Computed values

We ran PBE0-D3(BJ)//ωB97X-D3(BJ) on gaseous VH2⁻ (quintet, anion of: vanadium dihydride) and found that its triplet–quintet electronic energy gap, E(triplet) − E(quintet) is 0.59 eV. When gaseous MoBr2(CO) (name: dibromo(carbonyl)molybdenum) is calculated with r²SCAN-D4//ωB97X-D3(BJ), the triplet–quintet electronic energy gap, E(triplet) − E(quintet) is 0.05 eV. We ran ωB97M-V//ωB97X-D3(BJ) on gaseous MnMe(CO)2 (name: dicarbonyl(methyl)manganese) (remark: the triplet is spin-contaminated, so the true gap may differ much) and found that its triplet–quintet electronic energy gap, E(triplet) − E(quintet) is 0.57 eV. We ran PBE0-D3(BJ)//ωB97X-D3(BJ) on gaseous MoCpH2⁻ (quintet, anion of: (cyclopentadienyl)dihydridomolybdenum) and found that its triplet–quintet electronic energy gap, E(triplet) − E(quintet) is 0.22 eV. When gaseous MoMeF2⁻ (quintet, anion of: difluoro(methyl)molybdenum) is calculated with r²SCAN-D4//ωB97X-D3(BJ), the triplet–quintet electronic energy gap, E(triplet) − E(quintet) is 0.32 eV. We ran ωB97M-V//ωB97X-D3(BJ) on gaseous WCl(NH2) (name: amidochlorotungsten) (remark: a ground state's spin is unsure) and found that its triplet–quintet electronic energy gap, E(triplet) − E(quintet) is 0.12 eV. We ran B2GP-PLYP-D3(BJ)//ωB97X-D3(BJ) on gaseous CrO(OH)⁻ (quintet, anion of: hydroxooxochromium) and found that its triplet–quintet electronic energy gap, E(triplet) − E(quintet) is 0.34 eV. We ran ωB97M-V//ωB97X-D3(BJ) on gaseous V(NH2) (name: amidovanadium) (remark: the triplet is spin-contaminated, so the true gap may differ much) and found that its triplet–quintet electronic energy gap, E(triplet) − E(quintet) is 0.40 eV. We ran r²SCAN-D4//ωB97X-D3(BJ) on gaseous WH3⁺ (quintet, rearranged, cation of: tungsten trihydride) (remark: a ground state's spin is unsure) and found that its triplet–quintet electronic energy gap, E(triplet) − E(quintet) is 0.21 eV. We ran ωB97M-V//ωB97X-D3(BJ) on gaseous Co(tBu-dad)⁻ (quintet, anion of: (1,4-di-tert-butyl-1,4-diazabutadiene)cobalt) (remark: the triplet is spin-contaminated, so the true gap may differ much; a ground state's spin is unsure) and found that its triplet–quintet electronic energy gap, E(triplet) − E(quintet) is 0.06 eV. When gaseous NiO(OH)⁺ (quintet, cation of: hydroxooxonickel) is calculated with B2GP-PLYP-D3(BJ)//ωB97X-D3(BJ) (remark: the triplet is spin-contaminated, so the true gap may differ much; a ground state's spin is unsure), the triplet–quintet electronic energy gap, E(triplet) − E(quintet) is 0.65 eV. We ran PBE0-D3(BJ)//ωB97X-D3(BJ) on gaseous CoCl2(NHMe2)⁺ (quintet, cation of: dichloro(dimethylamine)cobalt) and found that its triplet–quintet electronic energy gap, E(triplet) − E(quintet) is 0.36 eV. We ran B2GP-PLYP-D3(BJ)//ωB97X-D3(BJ) on gaseous WH3⁻ (quintet, anion of: tungsten trihydride) and found that its triplet–quintet electronic energy gap, E(triplet) − E(quintet) is 0.55 eV. When gaseous RuCp⁻ (quintet, anion of: (cyclopentadienyl)ruthenium) is calculated with PBE0-D3(BJ)//ωB97X-D3(BJ) (remark: a ground state's spin is unsure), the triplet–quintet electronic energy gap, E(triplet) − E(quintet) is 0.07 eV. We ran PBE0-D3(BJ)//ωB97X-D3(BJ) on gaseous CoCl2(OMe2)⁺ (quintet, cation of: dichloro(dimethyl ether)cobalt) (remark: the triplet is spin-contaminated, so the true gap may differ much) and found that its triplet–quintet electronic energy gap, E(triplet) − E(quintet) is 0.63 eV. We ran r²SCAN-D4//ωB97X-D3(BJ) on gaseous Ru(OH)⁻ (quintet, anion of: hydroxoruthenium) (remark: the triplet is spin-contaminated, so the true gap may differ much; a ground state's spin is unsure) and found that its triplet–quintet electronic energy gap, E(triplet) − E(quintet) is 0.23 eV.